DFT results

O$_7$TiV$_2$ (space group P6$_3$/mmc) by DFT-r2SCAN -> volume 18.0 Å³/atom
K2LaIO6 (space group Fm-3m) by DFT-PBE -> volume 15.8 Å³/atom